Computed values

DFT-HSE06 gives interstitial O near the interface of amorphous SiO2 on amorphous InGaZnO4 (model 2) (6.3 Å into the amorphous InGaZnO4 from interface 2, bonded to 1 Ga + 1 In + 1 Zn at charge +2, bonded to 1 Ga + 1 In + 1 Zn at charge -2) (remark: one site in one model; the defect moves or rebonds away from this site; this method missed its lab check; includes rebonding) an E − E$_V$ of amorphous InGaZnO$_4$ for the vertical +1 → 0 transition of 3.23 eV, a Franck-Condon shift in the final state of the +1 → 0 charge transition of 2.17 eV and a ΔQ (+1/0) of 14.6 amu^½ Å.

DFT-HSE06 predicts that In_Hf near the a-HfO$_2$/a-InGaZnO$_4$ interface (at a depth of 2.1 Å in amorphous HfO$_2$ from interface 1, 7-fold coordinated by O) (remark: one site in one model; a metastable level; this method missed its lab check) has an E − E$_V$ of amorphous InGaZnO$_4$ for the vertical 0 → -1 transition of 2.84 eV, a Franck-Condon shift in the final state of the 0 → -1 charge transition of 1.53 eV, an E − E$_V$ of amorphous InGaZnO$_4$ for the vertical -1 → 0 transition of 0.36 eV, a Franck-Condon shift in the final state of the -1 → 0 charge transition of 0.96 eV and a ΔQ (0/-1) of 6.3 amu^½ Å.